formula & case & theory & remark & result \\
\hline
hexagonal GeO$_{2}$ & pair made of an O-site vacancy and an O-site vacancy, charge +2, atom: O with 3 Ge at 1.88 to 1.92 Å, 1.9 Å from the defect & r²SCAN ΔSCF & such values missed their lab check & final-state term of the O 1s CLS (referenced to the defect-free bulk) -0.30 eV \\
(0001) face of wurtzite-structure ZnO after hydroxylation, carrying 5.6 OH bridges per nm² & surface O atom (bonded to 2 H and Zn; donating an H bond to I, donating an H bond to O; 0.6 Å above the adsorbate-free surface's top heavy atom) beside reacted SiH2I2 (split into SiH2 (on O) and 2 × I (on Zn)), coverage 0.92 per nm² & r²SCAN ΔSCF on r²SCAN+rVV10 geometries & its lab check passed, but had no case like this; the slab has an unscreened polarization field; other products may be lower & O 1s core-level shift from the substrate line (final-state part only) 1.86 eV \\